{"formula": "a-InGaZnO₄ model prepared by cooling at 3 K/ps", "case": "O atom (neighbours Zn at 1.84 Å (which has 4 O), Ga at 1.88 Å (5 O), In at 2.14 Å (6 O); 2.32 Å from the defect) at an O vacancy (charge 0; the missing O was bonded to 1 In, 1 Ga and 2 Zn; nearest metals Ga at 1.6 Å, Zn at 1.9 Å, Zn at 2.5 Å, In at 2.5 Å and Ga at 3.5 Å)", "xc": "LAK on r2SCAN geometries", "remark": "such values missed their lab check; a learned potential made the glass", "quadrupole coupling C_Q of ¹⁷O [MHz]": -2.72, "field-gradient asymmetry η": 0.62}